lone W adatom on a double pseudomorphic Cu layer supported on W(110); transition-state theory on r2SCAN+rVV10 (remark: not checked against measurements; a lower route may have been missed; the adatom is metastable, as it's lower once it enters or rearranges the surface; the adatom is partly embedded, or the surface buckles under it; probably depends on the cell's size; functionals disagree on its spin; the added element's arrangement is assumed; the prefactor is assumed, and may be tenfold off); per-path rate constant for hopping in the lowest-barrier direction at 25 °C 26000 s⁻¹; per-path rate constant for hopping in the lowest-barrier direction at 100 °C 1.6e+06 s⁻¹; per-path rate constant for hopping in the lowest-barrier direction at 250 °C 1.8e+08 s⁻¹; per-path rate constant for hopping in the lowest-barrier direction at 400 °C 2.7e+09 s⁻¹
one molybdenum adatom on a 1×1 commensurate titanium overlayer two atomic layers thick on Ta(110); transition-state theory on PBEsol (remark: not checked against measurements; the program warned about an electronic state; the added element's arrangement is assumed); per-path rate constant for hopping in the lowest-barrier direction at 25 °C 26000 s⁻¹; per-path rate constant for hopping in the lowest-barrier direction at 100 °C 1.2e+06 s⁻¹; per-path rate constant for hopping in the lowest-barrier direction at 250 °C 8.8e+07 s⁻¹; per-path rate constant for hopping in the lowest-barrier direction at 400 °C 9.7e+08 s⁻¹